Computed values

a (110)-oriented WMn<sub>2</sub>Ga surface (P4/mmm, tetragonal) (d<sub>slab</sub> = 8.4 Å) was studied in r2SCAN, where its electronic density of states near the Fermi level (within about 0.2 eV) equals 0.649 states/eV per atom, its spin polarization near the Fermi level equals 6.17 % and its maximum site-projected spin moment equals 3.544 Bohr magnetons.

Within r2SCAN, a (001)-oriented La<sub>2</sub>Rh<sub>2</sub>Zn surface (C2/c, monoclinic) (d<sub>slab</sub> = 3.8 Å) is found to have an electronic density of states near the Fermi level (within about 0.2 eV) of 0.582 states/eV per atom.

Within r2SCAN, TiBi (P4/nmm) is found to have an electronic density of states near the Fermi level (within about 0.2 eV) of 0.698 states/eV per atom and a mean carrier speed at the Fermi energy of 4.570 10⁵ m/s.

Within PBEsol, a thin (001)-oriented layer of FeAs (iron arsenide) (thickness ≈ 9 Å, Bi substituted for the outermost As) is found to have an electronic density of states near the Fermi level (within about 0.2 eV) of 0.801 states/eV per atom, a spin polarization near the Fermi level of -41.97 % and a maximum site-projected spin moment of 2.014 Bohr magnetons.